DFT results

PET-OMat-S (machine-learned potential) run on MnCoPdNi (space group #131), neutral Mn vacancy defect, 32 atoms per supercell, pure elements as reference finished: E_f = 1.99 eV
r²SCAN+D3(BJ)-ATM run on Ca4Cu3Al (space group #25), neutral Ca vacancy defect (next to 7 Cu), supercell size: 32 atoms finished: density of electronic states g(E) within roughly 0.4 eV on either side of the Fermi level = 0.604 states/eV per atom